With r2SCAN+rVV10, we obtain for Rb2AgPdI6 (space group P21/c) a volume of 36.1 Å3/atom.
With r2SCAN, we obtain for Na2ZnGeO4 (space group Pc) an enthalpy of formation of -1.89 eV atom⁻¹.
With r2SCAN+rVV10, we obtain for Te6BrCl2 (space group Cm) a volume of 32.5 Å3/atom.
Calculations on orthorhombic La2CoO4 with r2SCAN linear response, mean field yield a mean-field T_N from linear-response exchange constants of 325 K.
Calculations on chalcopyrite BeGeP2 with r2SCAN+rVV10 yield a volume of 17.4 Å3/atom.
Calculations on KBaBiWO6 (space group F-43m) with r2SCAN yield a magnetization M of 0.00 μB/atom.
Calculations on HfTaN3 (space group R-3) with r2SCAN yield a magnetization M of 0.00 μB/atom.
With r2SCAN, we obtain for PdIn2Te4 (space group I4/m) a modulus of elasticity in shear of 16 GPa and a Young's modulus E of 38 GPa.
With r2SCAN, we obtain for ZrTiTaB6 (space group P-6m2) a modulus of elasticity in shear of 237 GPa and a Young's modulus E of 551 GPa.
Calculations on Cu3O4 (space group C2/m) with r2SCAN+rVV10 yield a site magnetic moment (max.) of 0.86 Bohr magnetons and a magnetisation μ0M of 0.00 T.
Calculations on SmAu2Ge2 (space group P4/nmm) with r2SCAN (remark: 4f moments left out) yield a magnetization M of 0.00 μB/atom.
With r2SCAN, we obtain for LiLuSn (space group F-43m) a magnetization M of 0.00 μB/atom.
With r2SCAN, we obtain for LiLa2RuO6 (space group R-3) a crystallographic density Dx of 6.63 g/cm³, an energy above the convex hull of competing phases of 9 meV atom⁻¹ and an atomisation energy per atom of 5.98 eV atom⁻¹.
Calculations on Cs2NaYBi2 (space group P-4m2) with HSE06 yield a calculated minimum direct band gap of 1.57 eV.
With r2SCAN+rVV10, we obtain for Mn(NH3)2I2 (space group Pbam) a volume of 15.0 Å3/atom.
Calculations on TlAtF6 (space group Cmme) with r2SCAN yield a magnetization M of 0.00 μB/atom.